[PBEsol on HSE06 geometries] a-SiO2-coated a-InGaZnO4, O vacancy with added H (charge +1; 1.3 Å into the amorphous SiO2 from the interface; nearest its centre are H at 0.0 Å, O at 1.0 Å and O at 1.5 Å) in a stack (remark: atoms' shifts narrowly missed their lab check; one small model of the interface; includes a wider rearrangement of the stack; atoms move off their sites; the passivant doesn't stay bonded at the defect; a lower structure may be missing): initial-state In 3d binding-energy shift caused by the defect (one atom 2.9 Å from the defect's centre, the 2nd highest in value of 3 sorts there) = 0.25 eV, initial-state In 3d binding-energy shift caused by the defect (one atom 2.9 Å from the defect's centre, the highest in value of 3 sorts there) = 0.41 eV, initial-state O 1s binding-energy shift caused by the defect (one atom 3.1 Å from the defect's centre) = 0.12 eV, initial-state O 1s binding-energy shift caused by the defect (one atom 3.2 Å from the defect's centre, the lower in value of 2 sorts there) = -0.10 eV, initial-state O 1s binding-energy shift caused by the defect (one atom 3.2 Å from the defect's centre, the higher in value of 2 sorts there) = 0.08 eV, initial-state O 1s binding-energy shift caused by the defect (one atom 3.4 Å from the defect's centre, the 3rd highest in value of 3 sorts there) = 0.02 eV